Calculations on gaseous Mo(CO)2(NH3)⁻ (doublet, anion of: amminedicarbonylmolybdenum) with B2GP-PLYP-D3(BJ)//ωB97X-D3(BJ) yield an electronic energy of the S = 3/2 state relative to the S = 1/2 state of 0.43 eV. With ωB97M-V//ωB97X-D3(BJ), we obtain for gaseous Ta(OH)2 (name: dihydroxotantalum) (remark: a ground state's spin is unsure) an electronic energy of the S = 3/2 state relative to the S = 1/2 state of 0.27 eV. Calculations on gaseous Co(CO)(NO)⁺ (doublet, cation of: carbonyl(nitrosyl)cobalt) with PBE0-D3(BJ)//ωB97X-D3(BJ) yield an electronic energy of the S = 3/2 state relative to the S = 1/2 state of 0.16 eV. With r²SCAN-D4//ωB97X-D3(BJ), we obtain for gaseous CoBr(CO)3⁺ (doublet, cation of: bromotricarbonylcobalt) (remark: a ground state's spin is unsure) an electronic energy of the S = 3/2 state relative to the S = 1/2 state of 0.31 eV.